{"formula": "bayerite AlH3O3", "sg": "#14", "xc": "PBE+D3(BJ)", "lattice constant a [Å]": 4.733, "lattice constant b [Å]": 8.659, "lattice constant c [Å]": 5.063, "density [g/cm³]": 2.572, "mean distance to the nearest neighbour [Å]": 1.111, "β of the conventional cell [°]": 103.9, "expt.": "AlH3O3 (gibbsite (α), monoclinic, P21/c): density = 2.441 g/cm³"}
{"formula": "tetragonal ZrOS", "sg": "P4/nmm", "case": "-2% uniaxial strain along [110]", "xc": "DFT (PBEsol)", "lattice constant a [Å]": 3.542, "lattice constant c [Å]": 6.367, "density [g/cm³]": 5.793, "mean distance to the nearest neighbour [Å]": 2.353, "shortest distance from O to its first shell of neighbours [Å]": 2.170, "longest distance from O to its first shell of neighbours [Å]": 2.170, "expt.": "unstrained ZrOS (cubic, P213): density = 4.87 g/cm³"}
{"formula": "Pr2VCrO6", "sg": "P4/mmm", "xc": "DFT (PBE)", "lattice constant a [Å]": 3.868, "lattice constant c [Å]": 7.785, "density [g/cm³]": 6.853, "mean distance to the nearest neighbour [Å]": 2.092}
{"formula": "YScAl2N4", "sg": "P2/m", "xc": "DFT (PBEsol)", "lattice constant a [Å]": 5.322, "lattice constant b [Å]": 3.117, "lattice constant c [Å]": 5.398, "density [g/cm³]": 4.802, "mean distance to the nearest neighbour [Å]": 2.141, "β of the conventional cell [°]": 109.7}
{"formula": "Hf2ZrO6", "sg": "I4/mmm", "case": "at 4 GPa", "xc": "r2SCAN meta-GGA", "lattice constant a [Å]": 3.556, "lattice constant c [Å]": 15.09, "density [g/cm³]": 9.474, "mean distance to the nearest neighbour [Å]": 2.174, "shortest distance from O to its first shell of neighbours [Å]": 2.172, "longest distance from O to its first shell of neighbours [Å]": 2.187}
{"formula": "Ge3Ni2Pt4", "sg": "#38", "xc": "DFT (PBE)", "lattice constant a [Å]": 3.564, "lattice constant b [Å]": 11.17, "lattice constant c [Å]": 6.609, "density [g/cm³]": 14.08, "mean distance to the nearest neighbour [Å]": 2.452}
{"formula": "AsSb3Se3", "sg": "#160", "case": "uniaxial strain ∥ [1-100]: -2.4%", "xc": "PBE+D3(BJ)", "lattice constant a [Å]": 10.12, "lattice constant c [Å]": 6.599, "density [g/cm³]": 5.691, "mean distance to the nearest neighbour [Å]": 2.487, "shortest distance from Se to its first shell of neighbours [Å]": 2.405, "longest distance from Se to its first shell of neighbours [Å]": 2.594}
{"formula": "As4Co2Dy9", "sg": "#127", "xc": "DFT (PBE)", "lattice constant a [Å]": 13.21, "lattice constant c [Å]": 4.001}
{"formula": "B2Cr2Ir", "sg": "#58", "xc": "DFT (PBE)", "lattice constant a [Å]": 7.197, "lattice constant b [Å]": 9.320, "lattice constant c [Å]": 2.902}
{"formula": "zinc-blende CSi", "case": "under 5 GPa pressure", "xc": "DFT (PBE)", "lattice constant a [Å]": 4.346, "density [g/cm³]": 3.244, "mean distance to the nearest neighbour [Å]": 1.882, "shortest distance from C to its first shell of neighbours [Å]": 1.882, "longest distance from C to its first shell of neighbours [Å]": 1.882, "change in volume [%]": -2.232, "expt.": "CSi (F-43m) at ambient pressure: density = 3.18 g/cm³ (whiskers, mostly beta); CSi (β, F-43m) at ambient pressure: a = 4.358 Å"}
{"formula": "AlB2GaN4", "sg": "#8", "case": "under biaxial strain of -1% in the (100) plane", "xc": "r2SCAN meta-GGA", "lattice constant a [Å]": 10.55, "lattice constant b [Å]": 2.807, "lattice constant c [Å]": 4.965, "density [g/cm³]": 4.425, "mean distance to the nearest neighbour [Å]": 1.662, "shortest distance from Ga to its first shell of neighbours [Å]": 1.845}
{"formula": "BiO6Pb2Ta", "sg": "#38", "xc": "DFT (PBEsol)", "lattice constant a [Å]": 8.067, "lattice constant b [Å]": 6.330, "lattice constant c [Å]": 6.517, "density [g/cm³]": 8.985, "mean distance to the nearest neighbour [Å]": 2.068}
{"formula": "Y2FeAlO6", "sg": "Fm-3m", "xc": "DFT (PBE)", "lattice constant a [Å]": 7.448, "density [g/cm³]": 5.734, "mean distance to the nearest neighbour [Å]": 2.009, "shortest distance from O to its first shell of neighbours [Å]": 1.851, "longest distance from O to its first shell of neighbours [Å]": 1.873}
{"formula": "VO2", "sg": "Imma", "case": "no spin", "xc": "DFT (PBEsol)", "lattice constant a [Å]": 3.830, "lattice constant b [Å]": 5.857, "lattice constant c [Å]": 8.026, "density [g/cm³]": 3.059, "mean distance to the nearest neighbour [Å]": 1.788, "expt.": "VO2 (P21/c): density = 4.65 g/cm³ (specific gravity)"}
{"formula": "CsCl-type BrTl", "xc": "DFT (PBEsol)", "lattice constant a [Å]": 3.908, "density [g/cm³]": 7.910, "mean distance to the nearest neighbour [Å]": 3.384, "expt.": "a = 3.98 Å (CsCl type), density = 7.462 g/cm³"}
{"formula": "BiNbTe4", "sg": "#74", "case": "under biaxial strain of +0.5% in the (010) plane", "xc": "r2SCAN meta-GGA", "lattice constant a [Å]": 7.707, "lattice constant b [Å]": 8.843, "lattice constant c [Å]": 12.25, "density [g/cm³]": 6.461, "mean distance to the nearest neighbour [Å]": 2.863, "shortest distance from Te to its first shell of neighbours [Å]": 2.810}